Simulation summary

Our DFT code (r²SCAN) gives TiN on 2.75 nm HfO2 and 0.4 nm SiO2, cap plane with 1 Sc, oxygen plane with 3 vacant, contact plane with 4 vacant, second plane with 1 C a gate threshold voltage of 0.263 V, a log10 of the gate leakage current density of -6.29 A/cm², a sheet carrier concentration in the channel of 7.30 10¹²/cm² and an effective workfunction of 4.47 eV.
drift-diffusion with the PBEsol/HSE06 barrier predicts that TiC on 1.9 nm HfO2 and 0.7 nm SiO2, oxygen plane with 3 N, contact plane with 4 Al has a gate threshold voltage of 0.0280 V and a sheet carrier concentration in the channel of 10.4 10¹²/cm².
Our DFT code (LDA) gives the SiO2(0.7 nm)/HfO2(1.8 nm)/ZrN structure having 1 Al and 1 Sc in its capping plane, 3 atom(s) missing from its oxygen plane and 4 missing from its contact plane a gate threshold voltage of 0.633 V, a log10 of the gate leakage current density of -5.87 A/cm², an effective workfunction of 4.84 eV and a work of separation (WoS) of 8.22 J m⁻².
drift-diffusion with the PBEsol/HSE06 barrier gives WC on 1.8 nm HfO2 and 0.7 nm SiO2, cap plane with 1 Sc, oxygen plane with 3 N a gate threshold voltage of 0.358 V.
VASP (PBE) predicts that TaC-gated stack of 2.5-nm-thick HfO2 on 0.5-nm-thick SiO2 whose oxygen layer contains 3 N and whose contact plane contains 2 Mo and 2 Ru has a gate threshold voltage of 0.0529 V, a log10 of the gate leakage current density of -4.70 A/cm² and an effective workfunction of 4.26 eV.